DFT results

| Crystal | Space group | Method | Mean interatomic distance between scandium and its 4 nearest neighbouring atoms [Å] |
|---|---|---|---|
| Ga2ScN3 | Cm | GGA-PBE | 2.073 |